## monoclinic HfO2 (P21/c), Re on Hf's site, charge +2, spin 1/2, about C1 symmetry, nucleus: Re with 7 O at 1.86 to 2.20 Å, part of the defect and with the most spin
PBEsol on HSE06 geometries results
net spin within the atom's Voronoi cell: 0.676 electrons